crystal & space group & case & functional & remark & result \\
\hline
amorphous oxide of In and Ga in the atomic ratio 1:2 & - & O atom (bonded to 1 In and 2 Ga; 3.43 Å from the defect) at interstitial H (charge +1; as a hydroxyl; nearest metals Ga at 2.4 Å, Ga at 2.5 Å, In at 3.0 Å, Ga at 3.2 Å and Ga at 3.3 Å) & r²SCAN & such values missed their lab check; a learned potential made the glass; includes a lasting rearrangement of the glass & ¹⁷O quadrupolar coupling constant C_Q 3.90 MHz; EFG tensor asymmetry 0.69 \\
H interstitial in amorphous In-Hf-O (In:Hf = 5:1) & - & mean across sites & HISS & a learned potential made the glass; not checked against measurements; in r2SCAN it would probably ionise first at some sites & Ea,min of a single metal-to-metal H hop, q = -1 0.94 eV \\
bond-breaking step HCHO* → CH2* + oxygen adatom on rhodium (111) with a preadsorbed PF3 density of 3.0 nm⁻² & - & periodic surface cell of 1.01 square nanometres & harmonic transition-state theory on r²SCAN+rVV10//rev-vdW-DF2 & the same calculation in rev-vdW-DF2 missed its lab check on clean surfaces' barriers; the slab's lower magnetic state isn't used & log10(kf/s⁻¹) at 200 °C 1.9; log10(kf/s⁻¹) at 300 °C 3.9; log10(kf/s⁻¹) at 400 °C 5.3; log10 of the backward rate constant in site⁻¹ s⁻¹ at 300 °C and unit coverages -0.1 \\
acetylacetone (enol) adsorbed on Si(100)-(2×1), with one Br on each dimer atom & - & coverage 0.85 per nm², intact & r²SCAN+rVV10 & - & closest nonbonded contact between adsorbate C and surface Br 3.26 Å \\
reaction Mo(CH2CHCH2)Cp(CO)2* → Mo(cyclo[CCHCHCHCH])(CH2CHCH2)(CO)2* + H* on Mo(110) precovered with 4.6 NH per nm² & - & periodic surface cell of 1.75 square nanometres & harmonic transition-state theory on r²SCAN+rVV10//rev-vdW-DF2 & the same calculation in rev-vdW-DF2 missed its lab check on clean surfaces' barriers; the barrier may be too high, as the path starts above the reactants' lowest state; may be too fast, as any rise to the separated fragments isn't counted & log10(kf/s⁻¹) at 200 °C -2.8; log10(kf/s⁻¹) at 300 °C 0.0; log10(kf/s⁻¹) at 400 °C 1.9; log10 of the reactive sticking coefficient at 300 °C, neglecting site blocking by the layer 0.0 \\
O vacancy with added N near the amorphous Al2O3/amorphous InGa3Zn2O8 interface & - & 0.3 Å into the a-InGa3Zn2O8 from interface 1 & TASK & one site in one model; one charge is only metastable; the glass itself may hold the carrier; the passivant doesn't stay bonded at the defect; a nearby site is lower; a lower state of another sort isn't counted; includes a wider rearrangement of the stack; an unsure charge correction; its depth differs with its charge; the same calculation in HSE06 missed its lab check & thermodynamic charge-state transition energy (+5/+4) measured from the valence band top of amorphous InGa3Zn2O8 -0.37 eV \\
Ir & Fm-3m & C-F pair (interstitial C and F off-centre on a vacant Ir site), 108-site supercell, 1.33 Å apart, sharing 3 host neighbours, C beside 3 Ir, F beside 12 Ir & r²SCAN & - & displacement of F from the ideal lattice site 0.12 Å \\
defect-free O site near the all-amorphous interface of Al2O3 on InGaZn4O7 & - & 3.0 Å into the amorphous Al2O3 from interface 1, total charge +1, reaction: O-H → H on another O, sought towards the channel's middle & HISS & one path at one site in one model; the top is that of the reactants' approach, before the bond breaks; not checked against measurements & activation energy of the forward reaction 0.18 eV; backward barrier 1.67 eV \\
amorphous oxide of In and Ga in the atomic ratio 2:1 & - & O atom (bonded to 2 In and 1 Ga; to 3 In and 1 Ga without the defect; 2.89 Å from the defect) at an O vacancy (charge +2; the missing O was bonded to 2 In and 1 Ga; nearest metals In at 2.0 Å, In at 2.1 Å, Ga at 2.4 Å, In at 2.9 Å and Ga at 3.4 Å) & r²SCAN & such values missed their lab check; a learned potential made the glass; includes a lasting rearrangement of the glass & ¹⁷O quadrupolar coupling constant C_Q 4.27 MHz; EFG tensor asymmetry 0.58 \\
clean In2O3(111) (bixbyite, space group Ia-3) & - & Cl atom (in Cl2HSi; bonded to Si; Cl-Si 2.11 Å) of reacted SiHCl3 (split into Cl2HSi (on O) and Cl (on In)), surface concentration Γ = 0.56 nm⁻² & PBEsol ΔSCF on r²SCAN+rVV10 geometries & its lab check passed, but had no case like this; other products may be lower & Cl 2p3/2 core ionization energy (relative to the vacuum level of the surface with no adsorbate, calibrated using one experimental peak) 205.66 eV \\
rhombohedral perovskite lanthanum aluminium oxide & - & v_O-mediated F_O diffusion, path: the lowest for long-range travel, charge +1 & HSE & rough, as the host's stress is far from linear; a rival form or path lies close; the pair may not be bound; an unconfirmed saddle; not checked against measurements & lowest principal component of the activation elastic dipole tensor, transition state minus the orientation average of the ground state (positive if the crystal expands) -0.7 eV; middle eigenvalue of ΔP = P_saddle − ⟨P_ground state⟩, with ⟨ ⟩ the average over orientations (positive for lattice expansion) 9.3 eV; max. principal value of the migration dipole tensor, transition state minus orientational average of the ground state (> 0 for expansion) 18.0 eV \\
H-terminated Ge(100)-(2×1) with one H per dimer atom & - & reaction Ge-H* + Ti(NMe2)4 → Ge-Ti(NMe2)3* + HNMe2 (ligand exchange on a hydrogen-ended surface), 1.28 nm² simulation cell & transition-state theory on ωB97M-V//r²SCAN+rVV10 & not checked against measurements; a lower path may exist & log10 of the rate constant in s⁻¹ from the adsorbed state at 100 °C 5.8; log10 of the rate constant in s⁻¹ from the adsorbed state at 200 °C 7.3; log10 of the rate constant in s⁻¹ from the adsorbed state at 300 °C 8.2; log10 of the rate constant in s⁻¹ from the adsorbed state at 400 °C 8.9 \\
gaseous MoCpH(CO)2 & - & name: dicarbonyl(cyclopentadienyl)hydridomolybdenum & binary-encounter-Bethe (BEB) theory on G0W0 levels//ωB97X-D3(BJ) & not checked against measurements; a ground state's spin is unsure & Maxwellian electron-impact ionization rate coefficient at Te = 2 eV 1.5e-15 m³/s; Maxwellian electron-impact ionization rate coefficient at Te = 3 eV 8.3e-15 m³/s; Maxwellian electron-impact ionization rate coefficient at Te = 5 eV 4.2e-14 m³/s; Maxwellian electron-impact ionization rate coefficient at Te = 10 eV 1.9e-13 m³/s \\
cubic Y2O3 & Ia-3 & Hf on Y's site next to interstitial O, in its lowest form at each charge & HSE & not checked against measurements & P_min (q = +1, EF at VBM), lowest principal value of the elastic dipole tensor Pij (P > 0 for expansion) -6.3 eV; intermediate principal value of the elastic dipole tensor (positive = expansive) for charge state +1, Fermi level at the VBM 1.3 eV; maximum principal elastic dipole, charge +1, EF − E_VBM = 0 (positive for expansion) 5.2 eV \\
polar orthorhombic (Pca21) Hf0.5Zr0.5O2 with Mg on 6.25% of the cation sites and W on 6.25% of the cation sites & - & stress-free, one quasi-random Hf14Zr14Mg2W2O64 cell, single domain, axis 1 the long one and 3 along the polarization as counted from fluorite & HSE & not checked against measurements & piezoelectric coefficient d33 -2.1 pm/V; piezoelectric coefficient d31 -8.5 pm/V; piezoelectric coefficient d32 -1.4 pm/V; piezoelectric coefficient d15 -6.4 pm/V; piezoelectric coefficient d24 6.3 pm/V; d33,f (clamped film, along c) -4.17 pm/V \\
hexagonal lanthanum sesquioxide & - & Y_La–Sr_La, charge 0, spin 1/2, about C1 symmetry, nucleus: La with 7 O at 2.32 to 2.85 Å, 2.85 Å from the atom with the most spin & HSE & a lower, rearranged state exists & ∫(ρ↑ − ρ↓) dV over the atom's Voronoi cell 0.005 electrons; spin-up minus spin-down p occupation in the atom's PAW sphere 0.004 electrons; d-projected spin magnetization within the atom's PAW sphere -0.001 electrons; Nf↑ − Nf↓ in the atom's PAW sphere 0.001 electrons \\